Simulation summary

Within DFT-r2SCAN, a pair made of Ga incorporated on the Zr sublattice and Ga incorporated on the Zr sublattice in monoclinic zirconium dioxide (charge state 0) (remark: such values missed their lab check, which had only other elements) is found to have an initial-state Zr 3d binding-energy shift from the perfect crystal (one atom 3.3 Å from the defect's centre) of 0.40 eV and an initial-state Zr 3d binding-energy shift from the perfect crystal (one atom 4.4 Å from the defect's centre) of -0.02 eV.
A pair made of Sc incorporated on the Hf sublattice and Si incorporated on the Hf sublattice in HZO (Pc, No. 7) (polar o-phase, (001) planes stacked Hf/Zr/Hf/Zr, q = -1) was studied in DFT-r2SCAN (remark: such values missed their lab check, which had only other elements), where its initial-state Zr 3d binding-energy shift from the perfect crystal (one atom 2.8 Å from the defect's centre) equals -0.11 eV, its initial-state Hf 4f binding-energy shift from the perfect crystal (one atom 4.4 Å from the defect's centre) equals -0.51 eV and its initial-state Zr 3d binding-energy shift from the perfect crystal (one atom 5.2 Å from the defect's centre) equals -0.38 eV.
A pair made of Al incorporated on the Si sublattice and P incorporated on the Si sublattice in zircon-type ZrSiO4 (charge state 0) was studied in DFT-r2SCAN (remark: such values missed their lab check, which had only other elements), where its initial-state Zr 3d binding-energy shift from the perfect crystal (mean over 2 atoms 2.8 Å from the defect's centre) equals -0.09 eV, its initial-state Zr 3d binding-energy shift from the perfect crystal (one atom 4.1 Å from the defect's centre, the lower in value of 2 sorts there) equals -0.22 eV and its initial-state Zr 3d binding-energy shift from the perfect crystal (one atom 4.1 Å from the defect's centre, the higher in value of 2 sorts there) equals 0.20 eV.